First-principles data

amorphous HfO2 with 6.7 OH/nm², reaction SiMe3(NEt2) → SiMe3* + NEt2* (with one of the surface's OH pulled off it and onto the Si, so that the unit has no bond to the surface; SiMe3(NEt2) = (diethylamino)trimethylsilane), surface cell area 1.19 nm², p = 10 Pa
functional: transition-state theory on HSE06-D3(BJ)//r2SCAN+rVV10
remark: r2SCAN+rVV10 missed its lab check on sticking probabilities; one patch of a glass that a learned potential made; with estimated vibrations
log10 of the forward rate constant from the adsorbed state (s⁻¹) at 250 °C: -5.2

amorphous TiO2 with 4.1 OH per nm², carrying the product of O-H* + Mo(cht)(CO)3 → O-Mo(CO)3(cht·H)*, reaction Mo(CO)3(cht·H)* + H2 → MoH(CO)3* + cht·H2, 1.46 nm² cell
functional: ωB97M-V//r2SCAN+rVV10
remark: not checked against measurements; one patch of a glass that a learned potential made
E_a from the adsorbed state: 1.18 eV
transition-state energy relative to the separated reactants: 1.03 eV
ΔE, separated reactants → adsorbed products: 0.00 eV
ΔE_r for non-interacting reactants going to non-interacting products: 0.98 eV
reaction energy between isolated reactants and isolated products, surface annealed: 0.31 eV
reaction energy for desorption of the gaseous product: 0.98 eV